DFT results

We ran r²SCAN on monoclinic Al4N3P (Cm) and found that its hole eff. mass (directional harmonic avg.) is 0.324 m_0.
We ran r²SCAN on cubic Ir3PtSn8 (Pm-3m) (remark: doubtful) and found that its average DOS within approximately ±0.4 eV of the Fermi level is 0.318 states/eV per atom and its E_mix (ref. PtSn2 and IrSn2, both Fm-3m) is -24.32 meV per atom.